Q: What does r2SCAN+rVV10 give for wurtzite AlSb?
A: The average Bader charge of Al is 1.81 e and the average Bader charge of Sb is -1.81 e.

Q: What does r²SCAN give for Ca2ErRuO6 (space group P21/c)?
A: The average Bader charge of Ca is 1.60 e, the average Bader charge of Er is 2.15 e, the average Bader charge of Ru is 2.16 e and the average Bader charge of O is -1.25 e.

Q: What does r2SCAN+rVV10 give for Ruddlesden–Popper Cs2SnI4?
A: The average Bader charge of Cs is 0.85 e, the average Bader charge of Sn is 0.95 e and the average Bader charge of I is -0.66 e.

Task: estimate the r2SCAN+rVV10 result for RbK3Au2Sb2 (space group Pm).
Answer: average Bader charge of Rb 0.73 e, average Bader charge of K 0.76 e, average Bader charge of Au -0.70 e and average Bader charge of Sb -0.80 e

Q: What does r2SCAN+U give for K4NpPu3O8 (space group R-3m)?
A: The average Bader charge of K is 0.80 e, the average Bader charge of Np is 2.06 e, the average Bader charge of Pu is 1.99 e and the average Bader charge of O is -1.40 e.

Q: What does r²SCAN give for KSr3(CO3)4 (space group R32)?
A: The average Bader charge of K is 0.89 e, the average Bader charge of Sr is 1.71 e, the average Bader charge of C is 2.39 e and the average Bader charge of O is -1.30 e.

Task: estimate the r²SCAN result for Ca2Pd4AgSn3 (space group P-4m2).
Answer: average Bader charge of Ca 1.46 e, average Bader charge of Pd -0.81 e, average Bader charge of Ag -0.20 e and average Bader charge of Sn 0.17 e

Q: What does r²SCAN give for La2Cr3O12 (space group Fddd)?
A: The average Bader charge of La is 2.29 e, the average Bader charge of Cr is 2.20 e and the average Bader charge of O is -0.93 e.